First-principles data

tetragonal Ga₂Pt₂Ba (No. 129), (100) slab, 6.7 Å slab by PBEsol (remark: doubtful) -> density of states within about 0.2 eV of the Fermi level 0.415 states/eV per atom
ScAuZnIn (F-43m), (110) surface, 4.7 Å film by r2SCAN+SOC (remark: doubtful) -> density of states within about 0.2 eV of the Fermi level 0.627 states/eV per atom
monoclinic Pt₃SnS₄Se₄ (No. 8) by PET-OMat-S+D3(BJ) (machine-learned potential) -> shear modulus (Hill average) 26.27 GPa, Young's modulus (Hill average) 66.34 GPa, Poisson's ratio (Hill average) 0.263
cubic ZnCuPtTa (No. 216) by r2SCAN -> volume 14.6 Å³ per atom
CsLiHgSe2 (Cmme), In substituting for Hg, 1 in 6 by LDA (remark: doubtful: it includes the strain energy of another functional's geometry) -> substitution energy 0.89 eV
CaLa2Ag3Au3 (P-62m) by PET-OMat-S (machine-learned potential) -> bulk modulus 56 GPa
tetragonal Li₂MgSiS₄ (No. 121) by HSE06 -> hole mass (harmonic mean over directions) 1.362 m_e
monoclinic Zn₅Hg₂Te₇ (No. 8) by MS0 -> computed widest gap near the Fermi level 0.594 eV, computed gap between filled and empty levels 0.594 eV
trigonal Ni₇Co₂ (No. 162), (112̄0) slab, 4.2 Å slab by PBEsol -> work function 4.90 eV
tetragonal Sn₄SbAs₂ (No. 121) by HSE12s -> computed band gap 0.00 eV
AsTe₂, (0001) film, thickness: approx. 11 Å by HSE06 -> work function 5.29 eV
tetragonal SnFe₂U₂ (No. 127), (100) slab, 10.8 Å slab by LDA -> work function 3.71 eV
monoclinic GaIn₅P₃As₃ (No. 6), neutral indium vacancy (site 2 of 5), 24 atoms per supercell, pure elements as reference by r2SCAN (remark: doubtful) -> defect formation energy 3.76 eV
rhombohedral ZnCuNiSr (No. 160), platinum substituting for nickel, 1-in-8 replacement by r2SCAN+rVV10 -> density of states within about 0.4 eV of the Fermi level 0.464 states/eV per atom
hexagonal Zn₃Mg₄ (No. 191) by r2SCAN -> density of states within about 0.4 eV of the Fermi level 0.304 states/eV per atom
orthorhombic Al₂SiO₅ (No. 63) by PBEsol -> hole mass (harmonic mean over directions) 2.132 m_e